Simulation summary

α-Al$_2$O$_3$(0001) hydroxylated to a bridging OH coverage of 15.3 nm⁻², etch step *Al + *OH + HF(g) + HF(g) → *Al-F + HF(g) + H2O(g) (HF turning OH into H2O, with a second HF as the proton's relay), 1.37 nm² surface cell by HSE06-D3(BJ)//r2SCAN+rVV10 (remark: not checked against measurements; a surface atom is also pulled from its site) → energy of the separated products relative to the separated reactants 1.77 eV, E(adsorbed products) − E(separated reactants) -0.31 eV
P-doped amorphous SiO2 (PSG) with eight Si atoms for every P atom (simulation cell Si$_{32}$P$_4$O$_{74}$), reaction Si-O + CH3OH → Si-OCH3 + H-O of one molecule with one Si-O bond, single reaction site chosen for low E$_{TS}$ and low E$_{product}$, 1.63 Å bond, first shell of attacked Si: 4 O, of leaving O: 2 Si, θ(Si–O–Si) = 126° by rev-vdW-DF2 on r2SCAN+rVV10 geometries (remark: the same calculation in r2SCAN+rVV10 missed its lab check on reaction energies; the glass is a bond-switching model) → energy of the product minus that of the free molecule plus the empty glass -0.56 eV
SiI$_2$OCH(CH$_2$N(CH$_3$)$_2$)(CH$_3$)(ads) → SiIOCH(CH$_2$N(CH$_3$)$_2$)(CH$_3$)(ads) + I(ads) on NiSi(010) with Ni/Si termination (axes b < a < c) by rev-vdW-DF2 (remark: not checked against measurements; the surface itself rearranges) → energy of reaction with all species adsorbed separately -0.54 eV
the reaction HCOOH* → HCOO* + H* on Ir(211) precovered with 1.6 (EtCp) per nm², 1.82 nm² cell by optB88-vdW//rev-vdW-DF2 (remark: not checked against measurements) → energy of reaction with all species adsorbed separately -1.20 eV
fragmentation of adsorbed AlH(CH$_3$)Cl into AlHCl and CH$_3$ adspecies on Al-terminated NiAl(100) by rev-vdW-DF2 (remark: this method puts whole depositions too far uphill) → energy of reaction with all species adsorbed separately -0.16 eV
bond scission in adsorbed HfHNF yielding HfHF* + N* on the Hf/N termination of HfN(100) by optB88-vdW//rev-vdW-DF2 (remark: this method puts whole depositions too far uphill) → energy of reaction with all species adsorbed separately 2.45 eV
amorphous-phase Zn$_2$SiO$_4$, reaction Si-O + H2 → Si-H + H-O of one molecule with one Si-O bond, one bond selected for low product energy, r = 1.65 Å, CN(attacked Si) = 4 O, CN(leaving O) = 1 Si + 2 Zn, angles to the bond at the leaving atom 91° and 111° by rev-vdW-DF2 on r2SCAN+rVV10 geometries (remark: the same calculation in r2SCAN+rVV10 missed its lab check on reaction energies; a learned potential made the glass; other bonds change too; the search is unsure in glasses with a metal; reducing the cations instead may be far more favourable) → energy of the product minus that of the free molecule plus the empty glass 0.28 eV
(100) surface of HfF$_4$, ligand transfer F* + SiBr4 → Br* + SiFBr3, which hands Br to a top Hf atom (originally bonded to 6 F), 1.52 nm² surface cell by HSE06-D3(BJ)//r2SCAN+rVV10 (remark: not checked against measurements; the product has a lower form) → reaction energy from the strongest-bound state located to the separated products 0.96 eV
amorphous-phase ZrO$_2$, reaction Zr-O + H2S → Zr-SH + H-O of one molecule with one Zr-O bond, site: one bond selected for low TS energy, length: 2.23 Å, attacked Zr neighbours: 6 O, leaving O neighbours: 4 Zr, angles to the bond at O: 96°, 100°, 121° by rev-vdW-DF2 on r2SCAN+rVV10 geometries (remark: the same calculation in r2SCAN+rVV10 missed its lab check on reaction energies; a learned potential made the glass; other bonds change too; the search is unsure in glasses with a metal; the attacked bond doesn't fully break) → energy of the product minus that of the free molecule plus the empty glass 0.49 eV
reaction ScCp2* → Sc(Cp)* + (Cp)* on Sc/Si-terminated ScSi(010) (axes c < a < b) by r2SCAN+rVV10//rev-vdW-DF2 (remark: this method puts whole depositions too far uphill) → energy of reaction with all species adsorbed separately 0.82 eV
dissociation of adsorbed CH$_3$CH(CH$_3$)O into adsorbed CH$_3$CH(CH$_2$)O and H on Si/Ti-terminated C54 TiSi$_2$(131) (a < b < c setting) by r2SCAN+rVV10//rev-vdW-DF2 (remark: not checked against measurements) → energy of reaction with all species adsorbed separately 0.14 eV
SiH$_3$CH$_3$* → SiH$_2$CH$_3$* + H* step on PtSi(011) with Si termination, axes b < a < c, and 6.3 Cl per nm² preadsorbed, surface cell area 1.58 nm² by r2SCAN+rVV10//rev-vdW-DF2 (remark: not checked against measurements; the surface itself rearranges) → energy of reaction with all species adsorbed separately -0.19 eV
reaction CH* → C* + H* on Ni-terminated δ-Ni2Si(100) (axes b < a < c) precovered with 13.4 Si per nm², surface cell area 1.05 nm² by r2SCAN+rVV10//rev-vdW-DF2 (remark: not checked against measurements; the surface itself rearranges) → energy of reaction with all species adsorbed separately 0.29 eV
hydroxylated bixbyite In$_2$O$_3$(111) (3.4 bridging OH nm⁻²), reaction O-H* + InMe2(dmp) → O-InMe(dmp)* + CH4 (first ligand exchange; dmp = 3-dimethylaminopropyl), 1.78 nm² surface cell by r2SCAN+rVV10 (remark: not checked against measurements) → reaction energy with both reactants and products at infinite separation -1.66 eV, reaction energy at the most stable site found, from separated reactants to separated products -2.21 eV, reaction energy excluding product desorption (separated reactants to adsorbed products) -1.90 eV, product desorption energy 0.25 eV
elementary step AlH(CH$_3$)I* → AlHI* + CH$_3$* over Al/Cu-terminated CuAl$_2$(101) (θ phase) by optB88-vdW//rev-vdW-DF2 (remark: this method puts whole depositions too far uphill) → energy of reaction with all species adsorbed separately 0.25 eV
amorphous GeO2, reaction Ge-O + CH3OH → Ge-OCH3 + H-O of one molecule with one Ge-O bond, at one 1.76 Å bond picked as typical, with the attacked Ge bonded to 4 O, and the leaving O to 2 Ge at an angle of 126° to the bond by r2SCAN+rVV10 (remark: this method missed its lab check on reaction energies; a learned potential made the glass; the attacked bond doesn't fully break) → energy of the product minus that of the free molecule plus the empty glass 0.22 eV
amorphous SiBCN with 8% H (modelled as Si28B24N54C8H10), reaction Si-N + CH3OH → Si-OCH3 + H-N of one molecule with one Si-N bond, at one 1.75 Å bond picked as typical, with the attacked Si bonded to 4 N, and the leaving N to 3 Si at angles of 99° and 125° to the bond by r2SCAN on r2SCAN+rVV10 geometries (remark: the same calculation in r2SCAN+rVV10 missed its lab check on reaction energies; the glass is a bond-switching model; other bonds change too; this glass's gap and easiest reactions may be those of defects; the attacked bond doesn't fully break) → energy of the product minus that of the free molecule plus the empty glass 3.17 eV
amorphous SiOCN with 11 at.% H (Si$_{40}$O$_{40}$N$_{18}$C$_{10}$H$_{14}$ model), reaction Si-C + HBr → Si-Br + H-C of one molecule with one Si-C bond, at a representative 1.88 Å Si–C bond, attacked Si coordinated by 2 O, 1 N and 1 C, leaving C by 2 H and 2 Si at 106°, 106° and 129° to the bond by r2SCAN+rVV10 (remark: this method missed its lab check on reaction energies; the glass is a bond-switching model) → energy of the product minus that of the free molecule plus the empty glass 0.92 eV
the reaction MoH2Cp2* → MoH2(Cp)* + (Cp)* on Mo(110) by rev-vdW-DF2 (remark: this method puts whole depositions too far uphill; an adsorbate's ring lies on the surface, and has nearly left its metal) → energy of reaction with all species adsorbed separately -0.31 eV
amorphous GaF$_3$ model, ligand transfer F* + Hacac → acac* + HF, which hands acac to a top Ga atom (originally bonded to 5 F), 1.39 nm² surface cell by r2SCAN+rVV10 (remark: not checked against measurements; one site of one small amorphous model; other bonds change too; the product has a lower form) → energy of the separated products relative to the separated reactants 0.08 eV, E$_{des}$ of the gaseous product 1.28 eV
the reaction Si2H6* → 2 SiH3* on Rh(111) precovered with 1.9 acac per nm², 1.57 nm² cell, acac: acetylacetonate by RPBE//rev-vdW-DF2 (remark: not checked against measurements; an adsorbed state may be short-lived; only a state on top of the layer, and a chemisorbed one may have been missed; it may split as it lands) → energy of reaction with all species adsorbed separately -2.54 eV
reaction Ni(tmeda)(C2H4)Cl* → Ni(tmeda)Cl* + C2H4* on Al-terminated Ni2Al3(10-11), tmeda: tetramethylethylenediamine by rev-vdW-DF2 (remark: this method puts whole depositions too far uphill) → energy of reaction with all species adsorbed separately -2.11 eV
(110)-oriented InP with a clean surface, etch step *PH2 + *PH → *P + PH3(g) (PH3 forming from PH2 and a neighbouring PH; once the site has reacted with 3 HF), 1.47 nm² surface cell by rev-vdW-DF2//r2SCAN+rVV10 (remark: not checked against measurements; other bonds change too; the initial surface may have a lower form; the reference surface relaxed to a lower form) → E$_{rxn}$ to the separated products, best site found 1.10 eV
am-HfO$_2$ with 6.7 F per nm² of surface, etch step *HfF4 + HF(g) → *HfF4-F + H (on 1 O), where F is shared with Hf (HF splitting its H-F bond), initial bond lengths at one Hf site: Hf–O 1.96, 2.03, 2.03 Å, Hf–F 2.16, 2.18, 2.25, 2.43 Å, cell area 1.19 nm² by rev-vdW-DF2//r2SCAN+rVV10 (remark: not checked against measurements; one patch of a glass that a learned potential made; one site of one small amorphous model; other bonds change too; the product isn't quite the equation's; the surface is metastable, as it has a lower form) → reaction energy from the separated reactants to the product -0.69 eV